Computed values

| compound | system | theory | remark | result |
|---|---|---|---|---|
| uncovered (110) face of molybdenum | Cl atom (bonded to 3 Mo of the surface; one of 4 alike) of reacted WCl6 (split into Cl2W (on Mo) and 4 × Cl (on Mo)), coverage 0.89 × 10¹⁴ cm⁻² | r2SCAN on r2SCAN+rVV10 geometries | other products may be lower | ground-state partial charge on Cl from Bader analysis -0.63 e; Bader charge on Cl in the core-hole state, including the charge of the hole -0.10 e; Bader electrons gained by the adsorbate upon core-hole creation (overestimates the charge transfer) 0.56; range of initial-state Cl 2p3/2 core-level shifts among like atoms (max − min) 0.15 eV |
| amorphous HfO2 with 6.7 OH groups/nm² | Cl atom (bonded to S; accepting an H bond from O; one of 2 alike) of intact adsorbed SOCl2, coverage 0.84 × 10¹⁴ cm⁻² | r2SCAN on r2SCAN+rVV10 geometries | one small patch, and a learned potential made the glass; at best metastable, as a reacted form is lower; less sure, as electrons probably drifted into a level that the hole pulls down | Bader charge on Cl in the core-hole state, including the charge of the hole 0.18 e; Bader electrons gained by the adsorbate upon core-hole creation (overestimates the charge transfer) 0.33 |